Formula, Symmetry, System, Method, Result
(001) Ti3SiC surface, No. 62, 17.6 Å film, r²SCAN, average distance from each atom to its closest neighbor 2.190 angstrom; slab thickness between the outermost nuclei 16.59 angstrom; minimum distance between any two atoms 2.025 angstrom
SrBa, -, "(001) slab, about 10 Å thick, with La for the outermost Ba", GGA-PBEsol, average distance from each atom to its closest neighbor 3.754 angstrom; vertical distance between the top and bottom atoms 7.095 angstrom; d_NN between a substituted site and the rest of the film 3.707 angstrom
(100) Nb2TaSi2 surface, No. 127, 13.4 Å film, r²SCAN, average distance from each atom to its closest neighbor 2.530 angstrom; slab thickness between the outermost nuclei 11.93 angstrom; minimum distance between any two atoms 2.415 angstrom
(010) Bi2Ba2O2Te3 surface, No. 12, 8.7 Å film, r²SCAN, average distance from each atom to its closest neighbor 2.467 angstrom; slab thickness between the outermost nuclei 6.590 angstrom; minimum distance between any two atoms 2.062 angstrom
(010) SnCdPb3Te5 surface, No. 8, 4.5 Å film, HSE, average distance from each atom to its closest neighbor 2.947 angstrom; slab thickness between the outermost nuclei 2.594 angstrom; minimum distance between any two atoms 2.907 angstrom
(101) RhCr8 surface, No. 139, 5.4 Å film, r²SCAN, average distance from each atom to its closest neighbor 2.257 angstrom; slab thickness between the outermost nuclei 4.071 angstrom; minimum distance between any two atoms 2.105 angstrom
(010) Mo2WTa surface, No. 44, 4.5 Å film, r²SCAN, average distance from each atom to its closest neighbor 2.609 angstrom; slab thickness between the outermost nuclei 2.316 angstrom; minimum distance between any two atoms 2.552 angstrom
(110) IrFeTi2 surface, No. 225, 6.4 Å film, GGA-PBEsol, average distance from each atom to its closest neighbor 2.538 angstrom; slab thickness between the outermost nuclei 4.341 angstrom; minimum distance between any two atoms 2.428 angstrom
Ti2ZnGe3, -, "(110) film, about 8 Å thick (on the ordered crystal's own axes), with Mn for the outermost Ti", GGA-PBEsol, average distance from each atom to its closest neighbor 2.511 angstrom; vertical distance between the top and bottom atoms 6.692 angstrom; d_NN between a substituted site and the rest of the film 2.351 angstrom
Zr2N, I41/amd, "(101) surface, 8.1 Å film", r²SCAN, average distance from each atom to its closest neighbor 2.176 angstrom; slab thickness between the outermost nuclei 6.785 angstrom; minimum distance between any two atoms 2.084 angstrom